O6 Ti2 Zr1 [#5], neutral O vacancy defect (VO) (site 2 of 3), 36-atom cell, μ_i = μ_i(pure element) / hybrid DFT (HSE06) (remark: doubtful: it includes the strain energy of another functional's geometry) / formation enthalpy 5.97 eV
TaSn2 [I4/mcm], (101) surface, 8.6 Å film / rVV10 / computed bandgap 0.00 eV
ordered Hg0.375Zn0.625S0.375Se0.625 [#156], neutral Se vacancy defect (VSe) (site 5 of 5), 48 atoms per supercell / hybrid DFT (HSE06) / mean outward NN displacement Δr around the defect -0.287 Å / largest displacement magnitude among host-lattice atoms 0.624 Å
Hf1 O9 Ru2 Sr3 [#164] / DFT-PBEsol / net spin moment 0.26 Bohr magnetons per atom